DFT results

Task: estimate the DFT-HSE06 result for the point defect As_{O} in c-In₂O₃ (net spin 0 μB at charge +5 and 1 μB at charge +4, in a metastable form at charge +5) (remark: it has rearranged away from the named sites; one charge is never the lowest (negative U); an unsure charge correction; such values missed their lab check).
Answer: Franck–Condon shift d_FC in charge state +5, from the geometry of charge state +4 1.64 eV

Q: What does DFT-HSE06 give for Mg on Ti's site in rutile TiO2 (space group P42/mnm) (net spin 0 μB at charge 0 and 1 μB at charge -1, in a metastable form at charge -1) (remark: the same atoms are lower as another defect; one charge is never the lowest (negative U); depends on the cell's size; from an extrapolated curve; such values missed their lab check)?
A: The Franck–Condon shift d_FC in charge state -1, from the geometry of charge state 0 is 0.90 eV and the Huang–Rhys factor for lattice relaxation after the charge-state change 0 → -1, evaluated in charge state -1 is 18.

Q: What does DFT-r2SCAN give for a C_{O}-Si_{Hf} pair in monoclinic HfO₂ (space group P2₁/c) (on the O site with 4 Hf neighbours at a mean 2.20 Å, net spin 0 μB at charge 0 and 1 μB at charge -1) (remark: it has rearranged away from the named sites; one charge is never the lowest (negative U); a lower electronic state was found; such values missed their lab check)?
A: The Franck–Condon shift d_FC in charge state 0, from the geometry of charge state -1 is 1.82 eV.

Q: What does DFT-r2SCAN give for a Sc_{Hf}-V_{O} pair in ordered Hf₀.₅Zr₀.₅O₂ (space group Pc) (on the O site with 2 Hf + 2 Zr neighbours at a mean 2.19 Å, net spin 0 μB at charge -1 and 1 μB at charge -2) (remark: the pair isn't bound at some charges; such values missed their lab check)?
A: The Franck–Condon shift d_FC in charge state -1, from the geometry of charge state -2 is 0.73 eV, the Huang–Rhys factor for lattice relaxation after the charge-state change -2 → -1, evaluated in charge state -1 is 17, the effective vibrational quantum ħΩ at charge -1 along the generalized coordinate Q between charge states -1 and -2 is 32 meV and the effective vibrational quantum ħΩ at charge -2 along the generalized coordinate Q between charge states -1 and -2 is 29 meV.

Task: estimate the HISS result for an Y_{Al}-V_{O} pair in corundum (Al₂O₃) (net spin 0 μB at charge +2 and 1 μB at charge +1, in a metastable form at charge +1) (remark: such values missed their lab check).
Answer: Franck–Condon shift d_FC in charge state +2, from the geometry of charge state +1 1.57 eV, Huang–Rhys factor for lattice relaxation after the charge-state change +1 → +2, evaluated in charge state +2 24, effective vibrational quantum ħΩ at charge +2 along the generalized coordinate Q between charge states +2 and +1 59 meV, Franck–Condon shift d_FC in charge state +1, from the geometry of charge state +2 1.54 eV, Huang–Rhys factor for lattice relaxation after the charge-state change +2 → +1, evaluated in charge state +1 23 and effective vibrational quantum ħΩ at charge +1 along the generalized coordinate Q between charge states +2 and +1 59 meV

Q: What does DD-r2SCAN give for Sn on Si's site next to interstitial N in diamond cubic Si (space group Fd-3m) (net spin 0 μB at charge +1 and 1 μB at charge 0) (remark: such values missed their lab check)?
A: The Franck–Condon shift d_FC in charge state +1, from the geometry of charge state 0 is 0.11 eV, the Huang–Rhys factor for lattice relaxation after the charge-state change 0 → +1, evaluated in charge state +1 is 5.4, the effective vibrational quantum ħΩ at charge +1 along the generalized coordinate Q between charge states +1 and 0 is 20 meV, the Franck–Condon shift d_FC in charge state 0, from the geometry of charge state +1 is 0.11 eV, the Huang–Rhys factor for lattice relaxation after the charge-state change +1 → 0, evaluated in charge state 0 is 5.4 and the effective vibrational quantum ħΩ at charge 0 along the generalized coordinate Q between charge states +1 and 0 is 20 meV.

Task: estimate the DD-r2SCAN result for a V_{C}-V_{C} pair in diamond (C) (net spin 0 μB at charge +2 and 1 μB at charge +1) (remark: such values missed their lab check).
Answer: Franck–Condon shift d_FC in charge state +2, from the geometry of charge state +1 0.11 eV, Huang–Rhys factor for lattice relaxation after the charge-state change +1 → +2, evaluated in charge state +2 1.5, effective vibrational quantum ħΩ at charge +2 along the generalized coordinate Q between charge states +2 and +1 75 meV, Franck–Condon shift d_FC in charge state +1, from the geometry of charge state +2 0.11 eV, Huang–Rhys factor for lattice relaxation after the charge-state change +2 → +1, evaluated in charge state +1 1.5 and effective vibrational quantum ħΩ at charge +1 along the generalized coordinate Q between charge states +2 and +1 77 meV

Q: What does DFT-r2SCAN give for a Cᵢ-Oᵢ pair in 4H-SiC (net spin 0 μB at charge +2 and 1 μB at charge +1) (remark: such values missed their lab check)?
A: The Franck–Condon shift d_FC in charge state +2, from the geometry of charge state +1 is 0.40 eV, the Huang–Rhys factor for lattice relaxation after the charge-state change +1 → +2, evaluated in charge state +2 is 5.1, the effective vibrational quantum ħΩ at charge +2 along the generalized coordinate Q between charge states +2 and +1 is 72 meV, the Franck–Condon shift d_FC in charge state +1, from the geometry of charge state +2 is 0.40 eV, the Huang–Rhys factor for lattice relaxation after the charge-state change +2 → +1, evaluated in charge state +1 is 5.0 and the effective vibrational quantum ħΩ at charge +1 along the generalized coordinate Q between charge states +2 and +1 is 72 meV.